DFT results

MACE-MPA-0 (machine-learned potential) gives a (110) slab of chalcopyrite CuInTe2 (8.7 Å thick layer) a surface energy of 0.28 J/m2.

DFT (PBEsol) gives a (110) slab of Al2CuRu (space group Cmme) (8.6 Å thick layer) a surface energy of 1.85 J/m2.

r2SCAN meta-GGA gives the (11-20) surface of PdHfO3 (space group R-3) (8.2 Å film) (remark: doubtful: it includes the strain energy of another functional's geometry) a surface energy of 0.04 J/m2.

revPBE predicts that a (11-20) slab of AlAs3BGa (space group P3m1) (3.8 Å thick layer) (remark: doubtful: it includes the strain energy of another functional's geometry) has a surface energy of 0.27 J/m2.

DFT (PBE) predicts that a (100) slab of Al2AsInP2 (space group Imm2) (8.0 Å thick layer) (remark: doubtful: it includes the strain energy of another functional's geometry) has a surface energy of 0.70 J/m2.

DFT (PBEsol) predicts that a (010) slab of AlGaNP (space group Cm) (7.0 Å thick layer) has a surface energy of 0.84 J/m2.

DFT-LDA gives the (100) surface of Ni2Au (space group C2/m) (13.1 Å film) (remark: doubtful: it includes the strain energy of another functional's geometry) a surface energy of 1.72 J/m2.

SevenNet-l3i5 (machine-learned potential) predicts that a (010) slab of Al2AsGaP2 (space group Imm2) (11.7 Å thick layer) has a surface energy of 0.94 J/m2.